Computed values

| formula | symmetry | system | theory | remark | result |
|---|---|---|---|---|---|
| monoclinic HfO₂ | - | S_O–Nᵢ center | HSE | S_O–N_i(-3) may not be converged; S_O–N_i can rearrange into a lower defect; a level of S_O–N_i may be missing; shallow levels aren't counted | q_min (most negative stable charge) -3 e |
| alpha-quartz SiO₂ | - | Va_O–Va_O center | r²SCAN | at or just beyond a band edge in HSE06 | E(−/2−) - E_VBM 7.06 eV |
| monoclinic In₅Bi₃S₁₂ | C2/m, #12 | Va_S defect, Wyckoff 4i, x = 0.19, y = 0, z = 0.35, growth conditions giving the defect its lowest formation energy | r2SCAN with HSE06 band edges | further charges may be stable | formation energy (charge +2, Fermi level at VBM) -2.30 eV; formation energy (charge 0, Fermi level at VBM) 0.90 eV |
| monoclinic Sn₃HgSbP | P2₁/m, #11 | (100)-oriented surface, terminated by Hg over Sn and SnSb | r2SCAN+rVV10 | - | electron work function 3.9 eV |